DFT results

Within HSE06, an atomically thin sheet of MgCdCl₄ (uniaxial strain ε_yy = +2%, y in-plane and ⊥ shortest lattice vector) is found to have a computed direct band gap of 5.847 eV.
Within HSE06, HgB₂TiO₆ [R3̄] is found to have a computed direct band gap of 4.110 eV.
Mg₂AsF [R3m] was studied in PBE, where its computed direct band gap equals 0.986 eV.
Within r²SCAN, Pb₄SnS₂Te₃ [C2/m] ((001) biaxial strain, ε = -1%) is found to have a computed direct band gap of 0.194 eV.
Within GW (G0W0@PBEsol), wurtzite beryllium sulphide [P6₃mc] is found to have a computed direct band gap of 6.575 eV.
Within PBE, MgZnSc₄Se₈ [F4̄3m] is found to have a computed direct band gap of 0.572 eV.
Within PBEsol, ScGa3O6 [R3] is found to have a computed direct band gap of 3.350 eV.
KNbO₃ (potassium niobium oxide) [P4mm] (under biaxial strain of -2.4% in the (001) plane, other dimensions fixed) was studied in HSE06@PBE, where its computed direct band gap equals 4.520 eV.